Simulation summary

* unsupported 3-cation-layer ZrO2 (010) slab cleaved from the monoclinic P21/c phase, unpassivated: r2SCAN+rVV10 (remark: the same calculation in HSE06 missed its lab check; it may have no barrier to the lower form; only metastable; the k-mesh can miss a band edge) bulk-referenced ionization potential (average of the two surfaces) 8.16 eV